SnSiGe₂O₈ (C2, monoclinic) was studied in DFT-PBEsol, where its bulk modulus equals 14 GPa.
PdNiGeSi (Pmn21) was studied in SevenNet-l3i5 (machine-learned potential), where its bulk modulus equals 145 GPa.
Sn₈Sb₄Br₃Cl (R-3m, rhombohedral) was studied in MACE-MPA-0 (machine-learned potential), where its bulk modulus equals 31 GPa.
Within GFN1-xTB (tight binding), CuAgBr₂ (P-4m2, tetragonal) is found to have a bulk modulus of 44 GPa.